Computed values

According to DFT-HSE06, V4Al3 (I4/mmm) has a N(E) within ~0.2 eV of E_F of 0.325 states/eV per atom. According to DFT-PBEsol, the (110) surface of V5RuFe4 (P4/mmm) (slab thickness = 8.1 Å) has a N(E) within ~0.2 eV of E_F of 1.101 states/eV per atom, a spin polarization near the Fermi level of 22.70 % and a max. atomic spin moment m_s of 0.845 Bohr magnetons. According to DFT-r2SCAN, AuZn2Ga (P4/mmm) has a N(E) within ~0.2 eV of E_F of 0.248 states/eV per atom and an avg. Fermi velocity v_F of 10.58 10⁵ m/s. At the r2SCAN+SOC level, the (010) surface of HfIn2 (Cmmm) (slab thickness = 20.2 Å) shows a N(E) within ~0.2 eV of E_F of 0.339 states/eV per atom. According to DFT-PBEsol, a film, in (110) orientation, of V2Mo (about 11 Å thick, with silicon in place of the outermost vanadium) has a N(E) within ~0.2 eV of E_F of 0.763 states/eV per atom. According to optB88-vdW, Mg4Pt5Cu (P4/mmm) has a N(E) within ~0.2 eV of E_F of 0.259 states/eV per atom. According to DFT-HSE06, Pt5Sn (Cmmm) has a N(E) within ~0.2 eV of E_F of 0.623 states/eV per atom. According to HSEsol, the (101) surface of CaNi4Sn2 (I4/mcm) (slab thickness = 8.1 Å) has a N(E) within ~0.2 eV of E_F of 0.388 states/eV per atom. At the DFT-HSE06 level, the (100) surface of Zr5TiC6 (C2/m) (slab thickness = 6.9 Å) shows a N(E) within ~0.2 eV of E_F of 0.106 states/eV per atom. According to DFT (LDA), the (001) surface of RuCoAl (Cmcm) (slab thickness = 8.5 Å) has a N(E) within ~0.2 eV of E_F of 1.344 states/eV per atom, a spin polarization near the Fermi level of -12.51 % and a max. atomic spin moment m_s of 1.369 Bohr magnetons. According to mBEEF, a (10-10) film of MgYAl (about 9 Å thick, with Sc for the outermost Y) has a N(E) within ~0.2 eV of E_F of 1.024 states/eV per atom. At the BEEF-vdW level, ZrNb2C2 (Immm) shows a N(E) within ~0.2 eV of E_F of 0.322 states/eV per atom.